First-principles data

* Al2C (P-3m1, No. 164): PBEsol electronic density of states near the Fermi level (within about 0.2 eV) 0.149 states/eV per atom, direction-averaged Drude plasma frequency 4.523 eV, bare in-plane plasma frequency ωp,ab 4.356 eV, c-axis Drude plasma frequency 4.839 eV, orientationally averaged ρλ figure of merit 20.54 10⁻¹⁶ Ω m², resistivity–mean free path product in the basal plane 24.15 10⁻¹⁶ Ω m²
* NTiZr2 (Immm, No. 71): HSE06 electronic density of states near the Fermi level (within about 0.2 eV) 0.375 states/eV per atom, mean magnitude of the group velocity on the Fermi surface 4.583 10⁵ m/s